First-principles data

Mo2IrNi (space group P4/mmm) by PET-OMat-S (machine-learned potential) -> formation energy -0.15 eV per atom
AuInSn (space group P4_2/mmc, No. 131) by r2SCAN+D3(BJ)+SOC -> formation energy -0.20 eV per atom
BaLaAuTe3 (space group Cmcm, No. 63) by hybrid DFT (HSE06) -> formation energy -1.53 eV per atom
LaScS2 (space group P4/mmm, No. 123) by DFT (PBEsol) -> formation energy -1.96 eV per atom
Rh5Al (space group P4/mmm, No. 123) by DFT (PBEsol) -> formation energy -0.28 eV per atom
Mg2TaO3 (space group P-3m1, No. 164) by DFT (PBEsol) -> formation energy -2.32 eV per atom
BiAlO3 (space group Cm, No. 8) by DFT (r2SCAN) -> formation energy -2.32 eV per atom
In4PAsSb2 (space group P-4m2, No. 115) by SevenNet-l3i5 (machine-learned potential) -> formation energy -0.16 eV per atom
V2Pt3 (space group I4/mmm) by DFT-LDA -> formation energy -0.56 eV per atom
GaAl2BAs4 (space group Amm2) by PET-OMAD-S (machine-learned potential) -> formation energy -0.15 eV per atom
KNa2TlBr2Cl2 (space group P2/m, No. 10) by PBEsol+D3 -> formation energy -1.83 eV per atom
Cd2ZnS3 (space group P6_3mc, No. 186) by DFT-LDA (remark: doubtful: it includes the strain energy of another functional's geometry) -> formation energy -0.71 eV per atom
BaSr3Mg2Sb2As2 (space group Cm) by r2SCAN+SOC -> formation energy -1.20 eV per atom
GeV2S4Se2 (space group P-3m1, No. 164) by rVV10 -> formation energy -0.63 eV per atom
AgGa5Te8 (space group P-42m) by DFT (PBEsol) -> formation energy -0.26 eV per atom
Mg2CdZnO4 (space group I-42m, No. 121) by DFT (PBEsol) -> formation energy -1.93 eV per atom